Calculated properties

hexagonal KSrBe2B2O6F in P63/m, hexagonal, T = 300 K
functional: DFT (r2SCAN)
median speed of the phonons responsible for heat conduction along the hardest heat-flow direction: 2.1 km/s
median phonon lifetime (heat-carrying modes, minimum-κ direction): 2.2 ps

orthorhombic SnCdAsP in I212121, orthorhombic
functional: r²SCAN+rVV10
remark: without LO-TO splitting
highest-frequency Γ mode without LO–TO splitting: 329 cm^-1

tetragonal Ru4MgSr10O20 in I4/m, tetragonal, T = 300 K
functional: DFT (r2SCAN)
100 × F_cubic/F_harmonic at classical thermal displacements: 16
Γ_4ph as a percentage of Γ_total for heat-carrying phonons: 7

hexagonal manganese telluride
functional: hybrid DFT (HSE06)
high-frequency dielectric constant ε∞: 10.9
refractive index n: 3.30
optical anisotropy Δn: 0.025
sub-gap reflectivity R: 0.286
αe: 8.80 Å³ per formula unit
lab value: electronic permittivity = 11.5 (hexagonal, single crystal, 300 K, unpolarised light, Kramers-Kronig of IR reflectance), refractive index = 3.26 (at 589 nm)

orthorhombic zinc selenite in Pnma, orthorhombic, T = 300 K
functional: DFT (r2SCAN)
intragrain lattice thermal conductivity along a for a grain size of 100 nm: 1.8 W/m·K
single-grain lattice thermal conductivity κl (b axis, 100 nm grain): 2.0 W/m·K
lattice thermal conductivity κL of an individual 100 nm crystallite along the c axis: 1.7 W/m·K

hexagonal Ti5Ge3C in P63/mcm, hexagonal
functional: DFT (r2SCAN)
superconducting gap Δ: 0.17 meV
relative width of the superconducting gap distribution: 50 %
London length λL: 90 nm
superconducting coherence length: 210 nm
Sommerfeld constant γ including the electron-phonon factor (1 + λ): 19 mJ/(K² mol of formula units)
density of states at the Fermi level for both spins: 0.60 per eV per atom

monoclinic Zr2SeS3 in C2/m, monoclinic
functional: r²SCAN+rVV10
S rms displacement from equilibrium along a, ⟨u_a²⟩^(1/2), at 298 K: 0.102 Å
rms vibrational amplitude of S in the b direction at 298 K: 0.087 Å
rms displacement of S along c at 298 K: 0.097 Å

hexagonal Ba3As2P in P-62m, hexagonal, T = 300 K
functional: r²SCAN+rVV10
phonon frequency at 50% of cumulative κ_lat (grain size 100 nm): 49 cm^-1
phonon frequency at 90% of cumulative κ_lat (grain size 100 nm): 97 cm^-1

Al2SbP in I-42d
functional: r²SCAN+rVV10
average second-order on-site IFC of Al atoms: 154 N/m
average second-order on-site IFC of Sb atoms: 161 N/m
average second-order on-site IFC of P atoms: 182 N/m

orthorhombic ScSbO4 in Cmmm, orthorhombic
functional: DFT (r2SCAN)
single-axis rms displacement u_rms (Sc, 0 K): 0.040 Å
single-axis rms displacement u_rms (Sb, 0 K): 0.028 Å
single-axis rms displacement u_rms (O, 0 K): 0.053 Å

tetragonal AlZn2CuS4 in I-42m, tetragonal, conduction electrons
functional: r²SCAN+SOC
Seebeck coefficient S at room temperature and doping concentration 1e+18 cm⁻³: -301 uV/K
Seebeck coefficient S at room temperature and doping concentration 1e+19 cm⁻³: -126 uV/K
Seebeck coefficient S at room temperature and doping concentration 1e+20 cm⁻³: -34 uV/K

monoclinic manganese(II) metaphosphate in C2/c, monoclinic
functional: r²SCAN+U
O rms displacement from equilibrium along a, ⟨u_a²⟩^(1/2), at 298 K: 0.095 Å
rms vibrational amplitude of O in the b direction at 298 K: 0.116 Å
rms displacement of O along c at 298 K: 0.098 Å

2H-CuGaO2 in P63/mmc, electrons
functional: HSE06+SOC
Seebeck coefficient S at room temperature and doping concentration 1e+18 cm⁻³: -397 uV/K
Seebeck coefficient S at room temperature and doping concentration 1e+19 cm⁻³: -205 uV/K
Seebeck coefficient S at room temperature and doping concentration 1e+20 cm⁻³: -63 uV/K

monoclinic tantalum triselenide in P21/m, monoclinic
functional: r²SCAN+rVV10
percentage change in lattice constant a for a volume change of 1%: 0.46
percentage b-axis strain at 1% volumetric strain: 0.16
Δc/c (%) per 1% ΔV/V: 0.56

monoclinic molybdenum trioxide in Pc, monoclinic
functional: r²SCAN+rVV10 and r²SCAN
maximum longitudinal piezoelectric stress coefficient: 4.54 C/m2
maximum longitudinal piezoelectric strain coefficient: 118 pC/N
largest shear piezoelectric strain coefficient: 242 pC/N
hydrostatic piezoelectric strain coefficient (magnitude): 13.5 pC/N
longitudinal piezoelectric g constant maximised over direction: 149 mV m/N
square of the maximum thickness-mode electromechanical coupling factor: 66.0 %

tetragonal Ta2NdCsO7 in P4/mmm, tetragonal, p-type transport
functional: hybrid DFT (HSE06)
Seebeck coefficient S at T = 900 K and doping concentration 1e+18 cm⁻³: 799 uV/K
Seebeck coefficient S at T = 900 K and doping concentration 1e+19 cm⁻³: 601 uV/K
Seebeck coefficient S at T = 900 K and doping concentration 1e+20 cm⁻³: 403 uV/K
Seebeck coefficient S at T = 900 K and doping concentration 1e+21 cm⁻³: 210 uV/K